Calculated properties

Compound  Case  Method  Remark  Result
SiH$_3$CH$_3$ adsorbed on the Cu (111) facet  -  rev-vdW-DF2  this method missed its lab check  adsorbate binding energy (negative = attractive) -0.39 eV; formation energy taking CH$_4$(g), SiH$_4$(g) and H$_2$(g) as reference states -0.15 eV
Al2O3  recoiling O atom, corundum structure, bonded to 4 Al, 190-atom cell at 0 K, kicked about 3° off the line of one of its bonds, towards that neighbour, 3° from pointing at a bonded neighbour, 120° from the c axis, on a line that passes 0.1 Å from the Al atom 1.9 Å ahead  r²SCAN molecular dynamics  -  max. KE of any other atom (E$_{PKA}$ = 11.9 eV) 6.2 eV; max. KE of any other atom (E$_{PKA}$ = 20.6 eV) 12.3 eV; max. KE of any other atom (E$_{PKA}$ = 24.8 eV) 15.4 eV; max. KE of any other atom (E$_{PKA}$ = 29.7 eV) 19.1 eV; max. KE of any other atom (E$_{PKA}$ = 35.7 eV) 23.9 eV; max. KE of any other atom (E$_{PKA}$ = 39.1 eV) 26.3 eV